amorphous SiO2 with a methylated surface, used as a model of SiOCH, having 2.8 Si-CH3 and 1.4 OH per square nanometer, reaction acetone → C3H6O(CH3)* (in which the surface's Si-C bond parts, with what it took from the surface in brackets), in-plane cell area 1.45 nm² | r2SCAN+rVV10 (remark: one patch of a glass that a learned potential made; the slab may have a lower form) | product-state length of the newly formed O–Si bond: 1.60 angstrom | length of the new C-C bond in the product: 1.52 Å
amorphous Si3N4 with 4.3 NH2 and 4.3 NH per 100 Å² of surface, reaction W(CO)6 → WC6O6* (in which the surface's Si-N bond parts), in-plane cell area 1.16 nm² | r2SCAN+rVV10 (remark: its edge-sharing tetrahedra may be unusually reactive; one patch of a glass that a learned potential made; the slab has a lower form) | product-state length of the newly formed O–Si bond: 1.68 angstrom | product-state length of the newly formed C–N bond: 1.33 angstrom